DFT results

| Compound | Case | Theory | Remark | Interatomic distance from the attacked Si center to the leaving-group O [Å] | Si(attacked)–F(molecule) distance [Å] | F(molecule)–H(transferred) distance [Å] | Distance between the leaving O and the transferred H [Å] |
|---|---|---|---|---|---|---|---|
| low-density non-crystalline SiO2 | reaction Si-O + HF → Si-F + H-O of one molecule with one Si-O bond, in the final state of the reaction at Si in 4-fold O coordination, cleaving a typical 1.61 Å bond to O that linked 2 Si at an angle of 146° | r2SCAN+rVV10 | the glass is a bond-switching model; the attacked bond doesn't fully break | 1.95 | 1.65 | 3.16 | 0.97 |